YRh₂Ge₂ (#139) by r²SCAN -> Δa/a (%) per 1% ΔV/V 0.34, Δc/c_0 in percent at a ΔV/V_0 of 1% 0.33
CaGaN (P4/nmm), electrons by r2SCAN+SOC (remark: The undoped crystal's own electrons and holes change the coefficient by 10 μV/K or more up to 10²¹ per cm³ at 300 K, up to 10²¹ at 600 K and up to 10²¹ at 900 K, and the second set's often at heavier doping and lower temperature too. Those values hang on the overlap, and on giving electrons and holes the same relaxation time. r2SCAN can close a real gap. HSE06 gives these bands no gap) -> peak τ-scaled power factor σS²/τ at 300 K 1.1 ×10¹⁰ W/(m K² s), peak τ-scaled power factor σS²/τ at 600 K 4.5 ×10¹⁰ W/(m K² s), peak τ-scaled power factor σS²/τ at 900 K 10 ×10¹⁰ W/(m K² s)
Zn₃MnFe₈O₁₆ (#115) by r2SCAN+U -> one-dimensional r.m.s. amplitude of vibration of zinc atoms at 0 K 0.040 Å, one-dimensional r.m.s. amplitude of vibration of manganese atoms at 0 K 0.041 Å, one-dimensional r.m.s. amplitude of vibration of iron atoms at 0 K 0.039 Å, one-dimensional r.m.s. amplitude of vibration of oxygen atoms at 0 K 0.052 Å
NaGaSi₂O₆ (#15), at T = 600 K by r²SCAN -> median mean free path of heat carriers 9.7 nm, median group velocity of heat-carrying phonons 3.9 km s⁻¹, median τ of heat-carrying phonons 2.5 ps
ZrRuIrGa (#216), at T = 600 K by r²SCAN -> third-order force as a percentage of the second-order force for classical thermal displacements 15, four-phonon percentage of the total scattering rate of heat-carrying phonons 13, percent of lattice heat conduction due to interband phonon tunneling 2
hübnerite (manganese tungstate), at T = 600 K by r2SCAN+U -> 50% thermal conductivity accumulation frequency at 100 nm grain size 83 cm⁻¹, 90% thermal conductivity accumulation frequency at 100 nm grain size 523 cm⁻¹
CuPt₂F₁₂ (#2), at T = 300 K by r2SCAN+rVV10 -> v_median of heat carriers along the axis of smallest κ 0.98 km s⁻¹, median lifetime of heat-carrying phonons along the direction of lowest thermal conductivity 13 ps
MgCdZn2Te4 (I-42m) by r2SCAN+rVV10 -> one-dimensional r.m.s. amplitude of vibration of magnesium atoms at 298 K 0.132 Å, one-dimensional r.m.s. amplitude of vibration of cadmium atoms at 298 K 0.140 Å, one-dimensional r.m.s. amplitude of vibration of zinc atoms at 298 K 0.133 Å, one-dimensional r.m.s. amplitude of vibration of tellurium atoms at 298 K 0.117 Å